Computed values

La2SnSb (Cmcm) by GGA-PBEsol → modulus of rigidity 30 GPa, modulus of elasticity 76 GPa
Hf3SnN2 (P63/mmc), (0001) surface by RPBE → RPBE E_ads(N2, molecular) -2.34 eV